DFT results

We ran optB86b-vdW on r2SCAN geometries on Hf migration by the vacancy mechanism in OsAl in Pm-3m (starting from Hf on Os's site and a vacancy of Os, whose lowest pair has Hf moved to Al's site, rich limits set by the pure elements or spontaneous vacancies, ignoring other compounds) (remark: the same calculation in r2SCAN missed its lab check; an upper bound; diffusion in real samples may be far faster) and found that its activation energy for diffusion including vacancy formation in the osmium-rich limit is 4.12 eV and its activation energy for diffusion including vacancy formation in the aluminum-rich limit is 3.39 eV.
We ran r2SCAN on HSE06 geometries on C on O's site next to Sr on Zr's site in monoclinic ZrO2 in P21/c (charge -1, spin 1/2, on the O site with 3 Zr at a mean 2.09 Å, about C1 symmetry, nucleus: Sr with 6 O at 2.29 to 2.50 Å, part of the defect, 2.9 Å from the atom with the most spin) and found that its ⁸⁷Sr quadrupolar coupling constant CQ is 68.5 MHz and its Voronoi spin population of the atom is 0.001 electrons.
We ran LAK on r2SCAN geometries on an O atom (bonded to 3 Ga; to 1 In and 3 Ga without the defect; 3.83 Å from the defect) at interstitial H (charge -1; as a hydroxyl; nearest metals Ga at 2.5 Å, In at 2.7 Å, Ga at 3.1 Å, In at 3.2 Å and Ga at 3.2 Å) in amorphous InGaO_x (In/Ga = 1/2) (remark: such values missed their lab check; a learned potential made the glass; the structure isn't a minimum in HSE06; metals trap two of the electrons, and in HSE06 such forms are almost never as stable as charge +1; includes a lasting rearrangement of the glass) and found that its oxygen-17 quadrupolar coupling C_Q is 3.47 MHz.
When an O atom (bonded to 3 Ga; 2.59 Å from the defect) at interstitial H (charge -1; as H on metal; nearest metals Ga at 1.5 Å, Ga at 2.4 Å, Ga at 3.1 Å, Ga at 3.2 Å and Ga at 3.3 Å) in Ga₂O₃ in the amorphous phase is calculated with r²SCAN (remark: such values missed their lab check; a learned potential made the glass; usually not the lowest form at this charge), the oxygen-17 quadrupolar coupling C_Q is 5.44 MHz and the EFG asymmetry parameter η is 0.74.
When an F atom (in F5W; bonded to W; accepting 2 H bonds from O; one of 4 alike) of the adsorbed product of the step O-H* + WF6 → O-WF5* + HF on amorphous Al2O3 with 7.2 OH per nm² (coverage 0.90 per nm²) is calculated with HSE06 ΔSCF on r2SCAN+rVV10 geometries (remark: not checked against measurements; one small patch, and a learned potential made the glass; the surface is metastable, as it has a lower form; the product may have lower forms), the F 1s binding energy shift relative to F bonded to W in gas-phase WF₆ is -2.47 eV.
When gaseous CoCp(CO)(OH2) (name: aqua(carbonyl)(cyclopentadienyl)cobalt) is calculated with ωB97M-V without VV10//ωB97X-D3(BJ) (remark: not checked against measurements; a ground state's spin is unsure), the mean static electronic polarizability volume α′ is 15.8 Å3.
When a C atom (in C9H24HfN3; bonded to 3 H and N; one of 3 alike) of the adsorbed product of the step O-H* + Hf(NEtMe)4 → O-Hf(NEtMe)3* + HNEtMe on hydroxylated m-HfO₂(001) slab with 7.6 bridge-bonded OH per nm² of surface (coverage 0.95 per nm²) is calculated with r2SCAN ΔSCF on r2SCAN+rVV10 geometries (remark: not checked against measurements; the product may have lower forms), the C 1s CLS referenced to C bonded to 3 H and N in free Hf(NMeEt)4, average of 4 like atoms is -0.69 eV, the initial state contribution to the C 1s XPS shift relative to C bonded to 3 H and N in Hf(NEtMe)4 vapour, mean of 4 such atoms is 0.41 eV and the ΔEFS for C 1s relative to C bonded to 3 H and N in gaseous Hf(NEtMe)4, mean of 4 such atoms is -1.10 eV.
When Al(CH3)3 adsorbed on Ru(0001) precovered with 5.9 Cl per nm² (1.02 nm² cell) is calculated with RPBE//rev-vdW-DF2 (remark: the same calculation in rev-vdW-DF2 missed its lab check on clean surfaces), the energy of adsorption (negative = exothermic) is 0.53 eV.